r2SCAN predicts that tetragonal MgHf₂Ni₉ in P4/mmm, No. 123 has an E_f of -0.36 eV per atom.